Within r2SCAN meta-GGA, Si on Pd's site in amorphous Pd80Si20 (mean over sites) (remark: this method missed its lab check; a learned potential made the glass; some hops differ from the host atom's; only 2 sites gave a value; sites were chosen for an easy hop of the host's atom) is found to have a Q − Q_self for the vacancy hop, with Pd as the self-diffusing atom (barrier difference less binding) of -0.37 eV.
Bi on Pd's site in amorphous Pd80Si20 (mean over sites) was studied in RPBE on r²SCAN geometries (remark: the same calculation in r2SCAN missed its lab check; a learned potential made the glass; some hops differ from the host atom's; sites were chosen for an easy hop of the host's atom), where its Q − Q_self for the vacancy hop, with Pd as the self-diffusing atom (barrier difference less binding) equals -0.54 eV.